Calculated properties

Formula  Symmetry  System  Functional  Remark  Result
dissociative electron attachment to gas-phase GeH2F2 yielding GeH2F⁻ + F  -  -  PBE0-D3(BJ)//ωB97X-D3(BJ)  not checked against measurements  thermodynamic threshold energy at 0 K 3.39 eV
NH2/NH-terminated amorphous Si3N4 (4.3 NH2/nm², 4.3 NH/nm²)  -  reaction N-H* + ZrCp(NMe2)3 → N-Zr(C5H5)(NMe2)2* + HNMe2 (ZrCp(NMe2)3 = (cyclopentadienyl)tris(dimethylamido)zirconium), 1.16 nm² surface unit cell, gas-phase pressure of 10 Pa  transition-state theory on rev-vdW-DF2//r²SCAN+rVV10  this method missed its lab check on sticking probabilities; its edge-sharing tetrahedra may be unusually reactive; one patch of a glass that a learned potential made; the slab has a lower form  Arrhenius activation energy for reaction from the adsorbed state (250 °C) 0.46 eV; log10 of the surface reaction rate constant relative to the adsorbed state, k in s⁻¹, T = 250 °C 6.5; log10(k_−1/s⁻¹) for the reverse step at 250 °C 10.4; log10 of the reactive sticking coefficient at 250 °C -4.3
zirconia (ZrO2)  #29  vanadium-on-Zr substitution  hybrid DFT (HSE06)  -  shortest V–O bond length, q = +1 1.66 Å; vanadium displacement from the lattice site in the +1 charge state 0.23 Å; shortest V–O bond length, q = 0 1.71 Å; vanadium displacement from the lattice site in the 0 charge state 0.27 Å; shortest V–O bond length, q = -1 2.03 Å; vanadium displacement from the lattice site in the -1 charge state 0.11 Å
amorphous multicomponent oxide with In, Ga and Zn cations in a mole ratio of 3:1:1  -  In atom (bonded to 7 O; to 5 O without the defect; 3.30 Å from the defect) at interstitial H (charge -1; as a hydroxyl; nearest metals Ga at 2.5 Å, In at 2.7 Å, In at 3.0 Å, In at 3.0 Å and In at 3.3 Å)  DFT (r2SCAN)  not checked against measurements; a learned potential made the glass; it may ionize in a larger cell; metals trap two of the electrons, and in HSE06 such forms are almost never as stable as charge +1; includes a lasting rearrangement of the glass; without the cell's charged background, about 0.2 eV higher per unit of positive charge; with the core hole its sign may differ  ΔEB(In 1s, initial state) with respect to the pristine-film In average 0.28 eV; In 1s binding energy shift without final-state effects, relative to the same atom in the absence of the defect -0.07 eV
clean In0.5Ga0.5As(110)  -  etch step *AsH2 + *AsH → *As + AsH3(g) (AsH3 forming from AsH2 and a neighbouring AsH; once the site has reacted with 3 HF), 1.46 nm² surface cell  HSE06-D3(BJ)//r²SCAN+rVV10  not checked against measurements; other bonds change too; the alloy is an ordered stand-in; the initial surface may have a lower form  ΔE to separated products, best site found 1.48 eV
gas-phase reaction La(NEtMe)3 → La(NEtMe)2 + NEtMe  -  -  a collision-limit estimate on r²SCAN-D4//PBE0-D3(BJ)  not checked against measurements  upper-limit estimate of log10(k∞ / s⁻¹) at T = 200 °C -14.2; upper-limit estimate of log10(k∞ / s⁻¹) at T = 300 °C -8.1; upper-limit estimate of log10(k∞ / s⁻¹) at T = 400 °C -3.9
amorphous-phase InGaZnO4  -  O atom (bonded to 3 In; 3.46 Å from the defect) at interstitial H (charge +1; as a hydroxyl; nearest metals Zn at 2.2 Å, Zn at 2.4 Å, In at 2.5 Å, Ga at 2.7 Å and Ga at 2.8 Å)  DFT (r2SCAN)  not checked against measurements; a learned potential made the glass; without the cell's charged background, about 0.2 eV higher per unit of positive charge; with the core hole its sign may differ  ΔEB(O 1s, initial state) with respect to the pristine-film O average -0.29 eV; O 1s binding energy shift without final-state effects, relative to the same atom in the absence of the defect -0.18 eV
fourth transition state in the aqueous cleavage of the Si-Si bond of SiH2(OH)-Si(OH)3 (a cluster model of silicon) by HF2⁻  -  3 further explicit waters, etchant at 1 mol/L, associative path; at this point: H transfer  B3LYP-D4/C-PCM  -  Si-Si bond distance (bond to the leaving group) 5.103 Å; magnitude of the imaginary wavenumber 515 cm⁻¹
aqueous cleavage of the Si-N bond of Si(OH)3-N(SiH3)2 (a cluster model of silicon nitride) by NH2OH (by its O)  -  1 M etchant, 3 more waters treated explicitly, associative channel  PBE0-D3(BJ)/SMD//B3LYP-D4  this method missed its lab check; in ωB97M-V/SMD it lies below a neighboring minimum, so is no barrier from that side  Gibbs free energy of TS3 (Si-N bond cleavage) relative to the separated reactants at 25 °C 62.7 kJ mol⁻¹
CH3CH(CH2)NCHCNC(CH2)CH3* → CH3C(CH2)NCCHN* + CH3CHCH2* on Ni-terminated δ-Ni2Si(100) (lattice parameters b < a < c)  -  -  harmonic transition-state theory on optB88-vdW//rev-vdW-DF2  the same calculation in rev-vdW-DF2 missed its lab check on barriers  log₁₀ of the forward rate constant kf (s⁻¹) at 200 °C 3.1; log₁₀ of the forward rate constant kf (s⁻¹) at 300 °C 5.1; log₁₀ of the forward rate constant kf (s⁻¹) at 400 °C 6.5; base-10 logarithm of the per-site reverse rate constant in s⁻¹ at 300 °C and unit coverages -0.8
pristine Si–Co–Si-terminated (111) surface of CoSi2  -  etch step CCl4(g) → CCl3 (near the surface, with no covalent bond to it) + Cl (on 1 Co and 1 Si) (CCl4 breaking its C-Cl bond), 1.10 nm² surface cell  rev-vdW-DF2//r²SCAN+rVV10  not checked against measurements; the path was followed in a higher electronic state  intrinsic barrier from the adsorbed state 0.17 eV; apparent activation barrier relative to the separated reactants -0.20 eV; Eb,rev 0.43 eV; maximum energy climb along the reaction path, from any state to a later one 0.17 eV
amorphous multicomponent oxide with In, Ga and Zn cations in a mole ratio of 4:1:1  -  In atom (with a share of the trapped electrons; neighbours O at 2.07, 2.21, 2.21, 2.38 and 2.42 Å; nearest metal Ga at 2.86 Å; 1.81 Å from the defect) at an O vacancy holding one H (charge -1; as H on metal; the missing O was bonded to 4 In; nearest metals Ga at 1.7 Å, In at 1.7 Å, In at 1.8 Å, In at 3.2 Å and Zn at 3.6 Å)  DFT (r2SCAN)  not checked against measurements; a learned potential made the glass; it may ionize in a larger cell; metals trap two of the electrons, and in HSE06 such forms are almost never as stable as charge +1; without the cell's charged background, about 0.2 eV higher per unit of positive charge; with the core hole its sign may differ  ΔEB(In 1s, initial state) with respect to the pristine-film In average 0.38 eV; In 1s binding energy shift without final-state effects, relative to the same atom in the absence of the defect 0.81 eV
reaction Al(EtCp)(CH3)* → Al(EtCp)* + CH3* on Al/Ir-terminated IrAl(110)  -  -  rev-vdW-DF2  this method puts whole depositions too far uphill  reaction energy for separately adsorbed reactants and products 0.39 eV
HfO2/SiO2 bilayer on (001) silicon  -  Si atom (bonded to 1 H at 1.49 Å, 2 O at 1.62 to 1.63 Å and 1 Si at 2.37 Å; bonded to the added H; 0.1 Å into the Si from the Si/SiO2 interface at the channel's upper face) at interstitial H (charge 0; spin moment 1 μB; 0.2 Å into the Si from the Si/SiO2 interface at the channel's upper face) in a stack  PBEsol ΔSCF on HSE06 geometries  atoms' shifts narrowly missed their lab check; one small model of the interface; the frozen core made Si's shifts 12% too large in test molecules  initial-state term of ΔEB(Si 2p) relative to the same atom in the defect-free model -0.27 eV; core-hole screening contribution to the Si 2p shift with respect to the same atom in the absence of the defect 0.22 eV
decomposition of surface-bound SiI2CH3 to surface-bound CH3 and SiI2 on silicon-terminated tetragonal WSi2(112)  -  -  r²SCAN+rVV10//rev-vdW-DF2  not checked against measurements; a pose with a barely broken bond is lower  reaction energy for separately adsorbed reactants and products -0.39 eV
amorphous In-Ga oxide (In:Ga = 3:1)  -  In atom (bonded to 5 O; to 6 O without the defect; 3.59 Å from the defect) at an O vacancy holding one H (charge -1; as H on metal; the missing O was bonded to 4 In; nearest metals Ga at 1.6 Å, In at 2.2 Å, In at 2.3 Å, In at 2.6 Å and In at 3.7 Å)  LAK on r²SCAN geometries  such values missed their lab check, which had only other elements; a learned potential made the glass; it may ionize in a larger cell; metals trap two of the electrons, and in HSE06 such forms are almost never as stable as charge +1  ¹¹⁵In quadrupolar coupling constant C_Q 330 MHz